Simulation summary

La3BiTe2 (space group Cmmm) / r2SCAN+rVV10 / d_NN(La–Bi) 3.25 Å / d_NN(La–Te) 3.25 Å
orthorhombic Cm2PN4 (space group Pnma) / r2SCAN / density of states at the Fermi level 0.31 per eV per atom
rhombohedral YInB2O6 (space group R-3) / r2SCAN / volume 11.2 Å^3/atom
Cs2Rb2CdAs2 (space group R-3m) / r2SCAN+rVV10 / d_NN(Cd–As) 2.48 Å / d_NN(Cs–As) 3.61 Å / d_NN(Rb–As) 3.63 Å